First-principles data

compound & symmetry & system & experiment & functional & calculated smallest direct gap [eV] \\
\hline
SrMoS4 & I41/a & - & - & r²SCAN & 1.089 \\
tetragonal BaCu2S2 & - & -1.5% biaxial strain in the (001) plane & unstrained BaCu2S2 (α, Pnma): band gap = 2.3 eV & PBE0 & 2.029 \\
B3 AlP & - & -1% biaxial strain in the (001) plane & unstrained AlP (F-43m): smallest direct gap = 3.55 eV (300 K) & GGA-PBE & 3.274 \\
hexagonal GaN & - & -2% uniaxial strain along [0001] & unstrained GaN (P63mc): band gap = 3.44 eV (direct) & AM05 & 1.982 \\
TlYS2 & R-3m & - & - & PBE0@PBE & 3.978 \\
CsAu & Pm-3m & -2.4% biaxial strain in the (110) plane & - & HSE06@PBE & 1.279 \\
ScGaN2 & R-3m & at 4 GPa & - & GGA-PBEsol & 2.834 \\
delafossite YCuO2 & R-3m & - & - & HSEsol & 4.225 \\